Computed values

- BaSrSc₂Te₆ (space group #8): r2SCAN meta-GGA static dielectric constant ε0 16
- Rb₂LiBi (space group #63), -1% equibiaxial strain in (001): vdW-DF-C09 ΔE vs. the undeformed cell 0.765 meV/atom, ⟨σ∥⟩ (tension positive) -0.317 GPa